DFT results

Compound & Space group & Case & Functional & Remark & d$_{min}$(Al–Al) [Å] & d$_{min}$(Al–Sc) [Å] & d$_{min}$(Sc–Sc) [Å] \\
\hline
ScAl & Pm-3m & antisite disorder, long-range order parameter 0.75, where 1 is ordered and 0 random, begun with parallel moments & PBEsol & relaxed without spin & 2.63 & 2.73 & 2.86 \\